Formula	System	Theory	Remark	Expansion across the wall [pm]
180° ferroelectric domain wall lying in the (101̄0) plane of wurtzite GaN	zigzag domain wall with the IDB* atomic structure	r2SCAN+rVV10	this method missed its lab check	5